First-principles data

We ran r²SCAN on MnRuIrSi [F-43m] and found that its interband ε2 (0.5 eV) is 40, its interband ε2 (0.75 eV) is 20, its interband ε2 (1 eV) is 16, its interband ε2 (1.25 eV) is 17, its interband ε2 (1.5 eV) is 21 and its interband ε2 (2 eV) is 24.
We ran r²SCAN on InZnPt [F-43m] and found that its interband ε2 (3 eV) is 5.5 and its interband ε2 (5 eV) is 4.1.